scission of surface-bound CH2C(C)CH into surface-bound CH2CC and CH on Ru(10-11); harmonic transition-state theory on rev-vdW-DF2 (remark: this method missed its lab check on barriers); log10 k_fwd (s⁻¹) at 200 °C: 6.6; log10 k_fwd (s⁻¹) at 300 °C: 7.8; log10 k_fwd (s⁻¹) at 400 °C: 8.6; log10 of the reverse reaction rate per site in s⁻¹ at unit coverages and 300 °C: -0.2
splitting of CHCC* into CH* + C2* on the mixed cobalt/silicon-terminated CoSi2(110) surface; harmonic transition-state theory on RPBE//rev-vdW-DF2; log10 k_fwd (s⁻¹) at 200 °C: -3.6; log10 k_fwd (s⁻¹) at 300 °C: -0.7; log10 k_fwd (s⁻¹) at 400 °C: 1.3; log10 of the reverse reaction rate per site in s⁻¹ at unit coverages and 300 °C: 2.9